| Crystal | Space group | Theory | Calculated band gap [eV] | measured |
|---|---|---|---|---|
| wurtzite cadmium selenide | P63mc | vdW-DF2 | 0.08 | band gap 1.8 eV (hexagonal) |